{"compound": "ordered Mg0.5Cd0.25Zn0.25O(110) surface", "space_group": "P4mm", "system": "6.6-Å-thick slab", "method": "PBEsol", "ionization potential [eV]": 4.89}
{"compound": "molybdenum diselenide (MoSe2)", "system": "2D form", "method": "HSE06@PBE", "ionization potential [eV]": 5.39}